DFT results

We ran rev-vdW-DF2 on Al(N(CH3)2)3Cl adsorbed on Al-terminated Al3Ta(110) and found that its nearest-neighbour distance from adsorbate Al to surface Al is 3.06 Å, its nearest-neighbour N_ads–Al_surf distance is 2.04 Å, its longest Al-N bond length in the adsorbate is 2.05 Å, its longest C-N bond length in the adsorbate is 1.50 Å and its d(Al–Cl) in the adsorbate is 2.21 Å.

When Al(C2H5)2Br on the Al/Sc-terminated (111) surface of Al3Sc is calculated with rev-vdW-DF2 (remark: some starts fell apart, so it may be short-lived), the nearest-neighbour distance from adsorbate Al to surface Al is 2.89 Å, the nearest-neighbour Al_ads–Sc_surf distance is 3.28 Å, the nearest-neighbour Br_ads–Sc_surf distance is 2.70 Å, the d(Al–Br) in the adsorbate is 2.48 Å, the d(Al–C) in the adsorbate is 2.01 Å and the C–C bond length in the adsorbate is 1.53 Å.